{"compound": "Ba1 O4 W1", "space_group": "No. 14", "method": "r²SCAN", "rms displacement along one axis at 0 K (Ba) [Å]": 0.038, "rms displacement along one axis at 0 K (W) [Å]": 0.029, "rms displacement along one axis at 0 K (O) [Å]": 0.060}
{"compound": "BaHo2O4", "space_group": "Pnma", "method": "r²SCAN", "rms displacement along one axis at 0 K (Ba) [Å]": 0.035, "rms displacement along one axis at 0 K (Ho) [Å]": 0.030, "rms displacement along one axis at 0 K (O) [Å]": 0.057}
{"compound": "Cu1 O7 Se2 V1", "space_group": "No. 14", "method": "r²SCAN+rVV10", "rms displacement along one axis at 0 K (Cu) [Å]": 0.045, "rms displacement along one axis at 0 K (V) [Å]": 0.040, "rms displacement along one axis at 0 K (Se) [Å]": 0.038, "rms displacement along one axis at 0 K (O) [Å]": 0.060}
{"compound": "Cu2InAlSe4", "space_group": "I-4", "method": "r²SCAN", "rms displacement along one axis at 0 K (Cu) [Å]": 0.055, "rms displacement along one axis at 0 K (In) [Å]": 0.041, "rms displacement along one axis at 0 K (Al) [Å]": 0.052, "rms displacement along one axis at 0 K (Se) [Å]": 0.043}
{"compound": "C2 K2 Mg1 O6", "space_group": "No. 166", "method": "r²SCAN", "rms displacement along one axis at 0 K (K) [Å]": 0.057, "rms displacement along one axis at 0 K (Mg) [Å]": 0.053, "rms displacement along one axis at 0 K (C) [Å]": 0.052, "rms displacement along one axis at 0 K (O) [Å]": 0.064}
{"compound": "P2 Sr2 Zn1", "space_group": "No. 36", "method": "r²SCAN+rVV10", "rms displacement along one axis at 0 K (Sr) [Å]": 0.043, "rms displacement along one axis at 0 K (Zn) [Å]": 0.051, "rms displacement along one axis at 0 K (P) [Å]": 0.052}
{"compound": "I1 Na1 O6 Sr2", "space_group": "No. 14", "method": "r²SCAN", "rms displacement along one axis at 0 K (Na) [Å]": 0.057, "rms displacement along one axis at 0 K (Sr) [Å]": 0.042, "rms displacement along one axis at 0 K (I) [Å]": 0.029, "rms displacement along one axis at 0 K (O) [Å]": 0.060}
{"compound": "Al1 O4 V1", "space_group": "No. 12", "method": "r²SCAN", "rms displacement along one axis at 0 K (Al) [Å]": 0.043, "rms displacement along one axis at 0 K (V) [Å]": 0.035, "rms displacement along one axis at 0 K (O) [Å]": 0.055}
{"compound": "Mo1 Na2 O6 Se1", "space_group": "No. 198", "method": "r²SCAN", "rms displacement along one axis at 0 K (Na) [Å]": 0.070, "rms displacement along one axis at 0 K (Mo) [Å]": 0.037, "rms displacement along one axis at 0 K (Se) [Å]": 0.039, "rms displacement along one axis at 0 K (O) [Å]": 0.064}
{"compound": "N12 Np1 Pa6", "space_group": "No. 148", "method": "r²SCAN", "rms displacement along one axis at 0 K (Pa) [Å]": 0.025, "rms displacement along one axis at 0 K (Np) [Å]": 0.023, "rms displacement along one axis at 0 K (N) [Å]": 0.056}
{"compound": "Ca1 F6 Fe1 Mn1", "space_group": "No. 102", "method": "r²SCAN+U", "rms displacement along one axis at 0 K (Ca) [Å]": 0.050, "rms displacement along one axis at 0 K (Mn) [Å]": 0.046, "rms displacement along one axis at 0 K (Fe) [Å]": 0.044, "rms displacement along one axis at 0 K (F) [Å]": 0.069}
{"compound": "lacunar spinel AlMo4S8", "space_group": "No. 216", "method": "r²SCAN", "rms displacement along one axis at 0 K (Al) [Å]": 0.048, "rms displacement along one axis at 0 K (Mo) [Å]": 0.033, "rms displacement along one axis at 0 K (S) [Å]": 0.046}
{"compound": "Bi2 Li4 Sr1", "space_group": "No. 166", "method": "r²SCAN", "rms displacement along one axis at 0 K (Li) [Å]": 0.100, "rms displacement along one axis at 0 K (Sr) [Å]": 0.048, "rms displacement along one axis at 0 K (Bi) [Å]": 0.037}
{"compound": "Mn2 O6 V1", "space_group": "No. 136", "method": "r²SCAN+U", "rms displacement along one axis at 0 K (Mn) [Å]": 0.034, "rms displacement along one axis at 0 K (V) [Å]": 0.037, "rms displacement along one axis at 0 K (O) [Å]": 0.051}
{"compound": "Ba2 S3 Zn1", "space_group": "No. 62", "method": "r²SCAN+rVV10", "rms displacement along one axis at 0 K (Ba) [Å]": 0.039, "rms displacement along one axis at 0 K (Zn) [Å]": 0.047, "rms displacement along one axis at 0 K (S) [Å]": 0.054}
{"compound": "B2 HfRu", "space_group": "No. 221", "method": "r²SCAN", "rms displacement along one axis at 0 K (Hf) [Å]": 0.028, "rms displacement along one axis at 0 K (Ru) [Å]": 0.031}